First-principles data

Compound & Space group & Method & Bulk modulus K [GPa] \\
\hline
HfCo2Ni2In3 & P-4m2 & MACE-MPA-0 (machine-learned potential) & 133 \\